Computed values

Ca₂Ir₂In (P4/mbm, #127), (100)-oriented surface, 13.7 Å slab by DFT (LDA) => average DOS within approximately ±0.2 eV of the Fermi level 0.482 states/eV per atom
YInSe3 (P3m1) by GW (G0W0 from r2SCAN) => calculated widest band gap in the vicinity of the Fermi level 1.505 eV, calculated energy of the lowest unoccupied state relative to the highest occupied state 1.505 eV
Sr₂Pt₂Al₃ (C2/m, #12), (001)-oriented surface, 19.4 Å slab by HISS => average DOS within approximately ±0.2 eV of the Fermi level 0.311 states/eV per atom
TaPtAl (F-43m) by PET-OMat-S (machine-learned potential) => speed of sound (longitudinal, polycrystalline) 4.615 km s⁻¹, shear sound speed (polycrystalline) 2.384 km s⁻¹, Debye characteristic temperature from elastic data 300.0 K
Pd3Ag8 (C2/m) by PET-OMat-S (machine-learned potential) => mean atomic volume 17.0 Å³ per atom
CuAg₄Au₃Al (Cm, #8) by DFT-HSE06 => calculated energy band gap 0.00 eV
Pt₄Al₅In (Cm, #8) by DFT-PBEsol => ΔEf -0.89 eV per atom
NbZnGa (P4/nmm, #129) by PET-OMAD-S (machine-learned potential) => bulk elastic modulus 135 GPa